At the r2SCAN level, Ga substituting for Hg in β-HgS (space group F-43m) (1 in 27) shows a ΔE_sub of -1.10 eV.